DFT results

perovskite BaTiO3, (001) film at 0% biaxial strain, space group R3m, pseudocubic axes a ≤ b by DFT-PBEsol (remark: the same calculation in r2SCAN+rVV10 missed its lab check; the cell is polar, so this may be a frozen ferroelectric's response; r2SCAN+rVV10 missed a lab check of how strain shifts anatase's soft mode) -> fractional soft-mode contribution to ε$_{ion}$ along a 0.25, relative weight of the soft mode in the phonon part of the permittivity (E ∥ b) 0.25